First-principles data

According to PBE+D3(BJ), Al4PSb3 (Pmm2) has an average volume per atom of 27 Å³/atom.
According to r2SCAN+D3(BJ)-ATM, NbW3Te8 (Pm) (remark: doubtful: it includes the strain energy of another functional's geometry) has a formation enthalpy of -0.2 eV per atom.